DFT results

hexagonal Rh6CaAs4 (space group P-6m2, hexagonal)
functional: r2SCAN
number of 4d electrons per rhodium atom in filled states: 8.3
normalized first moment of the occupied Rh 4d projected density of states about EF: -2.92 eV
number of 4s electrons per arsenic atom in filled states: 1.6
normalized first moment of the occupied As 4s projected density of states about EF: -12.46 eV
number of 4p electrons per arsenic atom in filled states: 3.5
normalized first moment of the occupied As 4p projected density of states about EF: -5.00 eV

CuMnFeS4 (space group P4122)
functional: r2SCAN
number of 3p electrons per sulfur atom in filled states: 4.8
normalized first moment of the occupied S 3p projected density of states about EF: -3.77 eV

tetragonal CuNiHfSi2 (space group I-4m2, tetragonal)
functional: r2SCAN
number of 3p electrons per silicon atom in filled states: 3.2
normalized first moment of the occupied Si 3p projected density of states about EF: -4.51 eV

C4H14N2O6S2Zn (space group C2/c)
functional: r2SCAN+rVV10
number of 2p electrons per nitrogen atom in filled states: 3.9
occupied N 2p band center relative to the valence band maximum: -7.38 eV
number of 1s electrons per hydrogen atom in filled states: 0.6
occupied H 1s band center relative to the valence band maximum: -6.08 eV
number of 3d electrons per zinc atom in filled states: 9.9
occupied Zn 3d band center relative to the valence band maximum: -4.78 eV

C19H20INO3 (space group P1)
functional: r2SCAN+rVV10
number of 2p electrons per carbon atom in filled states: 2.7
occupied C 2p band center relative to the valence band maximum: -5.56 eV
number of 1s electrons per hydrogen atom in filled states: 0.6
occupied H 1s band center relative to the valence band maximum: -6.40 eV
number of 2p electrons per oxygen atom in filled states: 4.6
occupied O 2p band center relative to the valence band maximum: -5.28 eV

orthorhombic Ir2Ni4NbTa (space group Amm2, orthorhombic)
functional: r2SCAN
number of 5d electrons per iridium atom in filled states: 7.9
normalized first moment of the occupied Ir 5d projected density of states about EF: -3.87 eV

monoclinic Pb2NaICl4 (space group C2/m, monoclinic)
functional: r2SCAN+rVV10
number of 6s electrons per lead atom in filled states: 2.0
occupied Pb 6s band center relative to the valence band maximum: -6.77 eV
number of 6p electrons per lead atom in filled states: 1.3
number of 5p electrons per iodine atom in filled states: 5.3
occupied I 5p band center relative to the valence band maximum: -1.06 eV
number of 3p electrons per chlorine atom in filled states: 5.5

GdAu (space group Pm-3m)
functional: r2SCAN
number of 5d electrons per gadolinium atom in filled states: 2.2
normalized first moment of the occupied Gd 5d projected density of states about EF: -2.62 eV
number of 4f electrons per gadolinium atom in filled states: 7.1
normalized first moment of the occupied Gd 4f projected density of states about EF: -5.89 eV
number of 5d electrons per gold atom in filled states: 9.6
normalized first moment of the occupied Au 5d projected density of states about EF: -4.96 eV

monoclinic CrBiO4F (space group C2/m, monoclinic)
functional: r2SCAN
number of 6s electrons per bismuth atom in filled states: 1.8
occupied Bi 6s band center relative to the valence band maximum: -7.38 eV
number of 6p electrons per bismuth atom in filled states: 1.0
occupied Bi 6p band center relative to the valence band maximum: -4.15 eV
number of 3d electrons per chromium atom in filled states: 3.9
occupied Cr 3d band center relative to the valence band maximum: -3.73 eV

Sr4CaAg (space group C2/c)
functional: r2SCAN
number of 4d electrons per silver atom in filled states: 9.9
normalized first moment of the occupied Ag 4d projected density of states about EF: -5.01 eV

tetragonal Ga4AuPd (space group I41/amd, tetragonal)
functional: r2SCAN
number of 4d electrons per palladium atom in filled states: 9.2
normalized first moment of the occupied Pd 4d projected density of states about EF: -3.98 eV
number of 5d electrons per gold atom in filled states: 9.5
normalized first moment of the occupied Au 5d projected density of states about EF: -5.69 eV
number of 4s electrons per gallium atom in filled states: 1.2
normalized first moment of the occupied Ga 4s projected density of states about EF: -6.43 eV

monoclinic ordered VW2.5Mo2.5 (space group C2/m, monoclinic)
functional: r2SCAN
number of 3d electrons per vanadium atom in filled states: 3.9
normalized first moment of the occupied V 3d projected density of states about EF: -1.93 eV
number of 5d electrons per tungsten atom in filled states: 4.9
normalized first moment of the occupied W 5d projected density of states about EF: -2.83 eV
number of 4d electrons per molybdenum atom in filled states: 5.2
normalized first moment of the occupied Mo 4d projected density of states about EF: -2.87 eV